Computed values

formula; space group; case; theory; remark; result
alpha-GaF3; -; temp. 600 K; DFT (r2SCAN); -; "lattice thermal conductivity along the a axis 4.8 W/(m·K); κ_lat (b axis) 4.8 W/(m·K); κph ∥ c 7.1 W/(m·K)"
KNaTe; Pnma; at 300 K; r2SCAN+rVV10; -; "lattice thermal conductivity along the a axis 1.2 W/(m·K); κ_lat (b axis) 1.5 W/(m·K); κph ∥ c 1.3 W/(m·K)"
BaSrRhO3; C2/m; temp. 600 K; DFT (r2SCAN); "metallic, and in good metals electrons carry most of the heat; the lattice part leaves out scattering by electrons, so may be too high"; "lattice contribution to the thermal conductivity 2.6 W/(m·K); lattice thermal conductivity κ_pure of isotopically pure material 2.6 W/(m·K); lattice thermal conductivity of a polycrystal with 100 nm grains 2.1 W/(m·K); lattice thermal diffusivity 1.0 mm²/s; CV 2.47 MJ/(m³ K); heat-capacity-weighted anharmonic linewidth-to-frequency ratio in percent 5.2"
La2ZnS4; Pnma; temp. 300 K; r2SCAN+rVV10; -; "lattice thermal conductivity along the a axis 1.6 W/(m·K); κ_lat (b axis) 2.7 W/(m·K); κph ∥ c 2.3 W/(m·K)"